KYPdO3 (Imm2) | DFT-PBEsol | calculated band gap: 0.81 eV
In5ScN6 (Pmm2) | optB88-vdW (remark: doubtful: it includes the strain energy of another functional's geometry) | formation energy: -0.47 eV per atom
ordered Cd0.5Hg0.5S0.5Te0.5 (#156), +2% biaxial strain in the (0001) plane, other dimensions held | PW91 | lowest optical phonon at the zone centre (negative if imaginary): 25.03 cm⁻¹
Sr2HgCrS4 (#123) | DFT-PBEsol | magnetic moment: 0.00 μB per atom
BaCaHfZrO6 (I-4), -0.5% biaxial strain in the (100) plane | DFT-r2SCAN | energy relative to the unstrained cell: 0.798 meV/atom | mean in-plane stress, positive in tension: -1.764 GPa
wurtzite AlP (P63mc) | GW (G₀W₀@LDA) | calculated smallest direct gap: 3.234 eV; vs experimental value: AlP (zincblende, F-43m): smallest direct gap 3.62 eV (300 K, excitonic gap, photoluminescence)
TiO2 (#180), +1% biaxial strain in the (10-10) plane | GFN1-xTB (tight binding) | electron effective mass: 2.08 electron masses; vs experimental value: unstrained TiO2 (anatase, I41/amd): electron mass 1 m_e (approximate)
In5GaPBi5 (#25) | PBE+D3 | volume: 29.2 Å³ per atom
VNiSi (#216) | SevenNet-l3i5 (machine-learned potential) | longitudinal speed of sound in a polycrystal: 7.725 km/s | transverse speed of sound in a polycrystal: 3.010 km/s | elastic Debye temperature: 424.9 K
Co2FeCd (Fm-3m), on the lattice of Co2FeAl | LDA (VWN) | magnetic moment: 1.20 μB per atom
In3Li5O4 (#12) | SevenNet-0 (machine-learned potential) | volume: 14.6 Å³ per atom
bcc Fe (#229), -3% biaxial strain in the (001) plane | DFT-PBE | density of states within about 0.2 eV of the Fermi level: 0.977 states/eV per atom | mean Fermi velocity: 3.951 10⁵ m/s | spin polarisation near the Fermi level: 43.66 % | largest spin moment on one atom: 2.140 μB | energy relative to the unstrained cell: 19.74 meV/atom | mean in-plane stress, positive in tension: -8.473 GPa; vs experimental value: unstrained Fe (α, Im-3m): ordered moment 2.175 μB (for Fe, 300 K, spin moment)